Simulation summary

## SeTe in C2/m, -2% biaxial strain in the (001) plane
rev-vdW-DF2 results
DOS within ~0.2 eV of E_F: 0.288 states/eV per atom
⟨v_F⟩: 8.035 10⁵ m/s
total energy per atom referenced to zero strain: 3.822 meV/atom
average in-plane stress (tensile positive): -1.120 GPa

## Ba4O3 in R-3m, at 2 GPa
GGA-PBEsol results
DOS within ~0.2 eV of E_F: 0.356 states/eV per atom

## VFeGa in I4mm
rSCAN results
DOS within ~0.2 eV of E_F: 0.502 states/eV per atom
⟨v_F⟩: 2.213 10⁵ m/s

## LaYMn₂Al₆ in Fm3̄m
PBEsol+SOC results
DOS within ~0.2 eV of E_F: 0.383 states/eV per atom

## Cu2Zn3Ga3 in R32
r²SCAN results
DOS within ~0.2 eV of E_F: 0.172 states/eV per atom

## Ti₂AlC MAX phase, -1% uniaxial strain along [0001]
GGA-PBEsol results
DOS within ~0.2 eV of E_F: 0.328 states/eV per atom
total energy per atom referenced to zero strain: 1.121 meV/atom
applied uniaxial stress (σ > 0 for tension): -2.693 GPa

## MnCr₅ in Cmmm
GGA-PBEsol results
remark: doubtful
DOS within ~0.2 eV of E_F: 0.910 states/eV per atom
maximum spin magnetic moment on a single atom: 0.432 Bohr magnetons

## fluorite-type plumbic oxide, at 3 GPa
r²SCAN results
DOS within ~0.2 eV of E_F: 0.237 states/eV per atom
⟨v_F⟩: 2.154 10⁵ m/s

## Co₂Cu₃In₅ in P3m1, at 16 GPa
r²SCAN results
DOS within ~0.2 eV of E_F: 0.447 states/eV per atom
electron spin polarization in an energy window around E_F: -20.49 %
maximum spin magnetic moment on a single atom: 1.307 Bohr magnetons

## Ni₅GaP in P4/mmm
DFT-LDA results
DOS within ~0.2 eV of E_F: 0.181 states/eV per atom

## W₃Co₃Pt₂ in Pmm2
HSE results
DOS within ~0.2 eV of E_F: 0.468 states/eV per atom
electron spin polarization in an energy window around E_F: -18.31 %
maximum spin magnetic moment on a single atom: 2.242 Bohr magnetons

## PtCuF₄ in Immm
GGA-PBEsol results
remark: doubtful
DOS within ~0.2 eV of E_F: 0.520 states/eV per atom

## CaLiSb₂ in I4/mmm, on the lattice of CaMgSb2
HSE results
DOS within ~0.2 eV of E_F: 0.458 states/eV per atom

## Au₅In₂Sn₂ in P3̄m1, at 0.5 GPa
GGA-PBEsol results
remark: doubtful
DOS within ~0.2 eV of E_F: 0.335 states/eV per atom

## Sc₂Co₂Zn in Immm
AM05 results
DOS within ~0.2 eV of E_F: 0.731 states/eV per atom

## dipalladium silicide in P6̄2m, +2% biaxial strain in the (10-10) plane
HISS results
DOS within ~0.2 eV of E_F: 0.158 states/eV per atom
total energy per atom referenced to zero strain: 5.354 meV/atom
average in-plane stress (tensile positive): 2.901 GPa

## RuNiCu5Al in Pmm2, at 8 GPa
r²SCAN results
DOS within ~0.2 eV of E_F: 0.699 states/eV per atom

## MnCrP2 in P63/mmc
WC results
DOS within ~0.2 eV of E_F: 0.633 states/eV per atom
electron spin polarization in an energy window around E_F: -5.75 %
maximum spin magnetic moment on a single atom: 1.256 Bohr magnetons

## LaIrPd in Imma, +3% biaxial strain in the (001) plane
HSE results
DOS within ~0.2 eV of E_F: 0.459 states/eV per atom
total energy per atom referenced to zero strain: 12.25 meV/atom
average in-plane stress (tensile positive): 3.215 GPa

## Pt₃Cu₅ in Cmmm
GGA-PBEsol results
remark: doubtful
DOS within ~0.2 eV of E_F: 0.581 states/eV per atom

## Pd₂Au₂Sn in P3m1
DFT-LDA results
DOS within ~0.2 eV of E_F: 0.396 states/eV per atom

## Nb5Ag2 in I4/mmm, -2.4% biaxial strain in the (110) plane
r²SCAN results
DOS within ~0.2 eV of E_F: 0.807 states/eV per atom
total energy per atom referenced to zero strain: 16.66 meV/atom
average in-plane stress (tensile positive): -6.486 GPa

## CaCoNi₂Ga₄ in R3̄m
MVS results
DOS within ~0.2 eV of E_F: 0.479 states/eV per atom

## IrPt₂Ge₄ in C2/m
GGA-PBEsol results
DOS within ~0.2 eV of E_F: 0.257 states/eV per atom